Computed values

Within r²SCAN with a full core hole, an O atom (of a hydroxyl; neighbours Ga at 2.02 Å (which has 6 O), In at 2.23 Å (5 O), In at 2.48 Å (5 O); H at 0.981 Å; 0.98 Å from the defect) at interstitial H (charge +1; as a hydroxyl; nearest metals In at 2.3 Å, Ga at 2.4 Å, In at 2.5 Å, Ga at 2.6 Å and Ga at 2.9 Å) in amorphous InGaZnO4 (1 eV broadening, energy scale calibrated to ZnO's measured peak) (remark: such values missed their lab check; a learned potential made the glass) is found to have a rising-edge energy at 0.25 Mb in the O K-edge absorption spectrum of 533.44 eV, a spectral centroid Ec of the oxygen K-edge absorption in the range 528 to 548 eV of 539.33 eV, an O K-edge XAS peak position (1st of 3 peaks) of 534.5 eV, an E_peak (O K-edge XAS, 2nd of 3 peaks) of 536.5 eV and an O K-edge photoabsorption peak location (no. 3 of 3) of 540.2 eV.